First-principles data

Compound & System & Functional & Voronoi spin population of the atom [electrons] & Atomic s spin population ρs (PAW sphere) [electrons] & Integrated p spin density inside the atomic PAW sphere [electrons] & Nd↑ − Nd↓ in the atom's PAW sphere [electrons] \\
\hline
4H-silicon carbide & pair made of vanadium on the silicon site and magnesium on the silicon site, 4H polytype, charge -2, spin 1/2, on the quasi-cubic site of Si and the quasi-cubic site of Si, about C1 symmetry, nucleus: Si with 4 C at 1.82 to 1.90 Å, 3.05 Å from the atom with the most spin & HSE06 hybrid DFT & 0.004 & 0.003 & 0.004 & -0.001 \\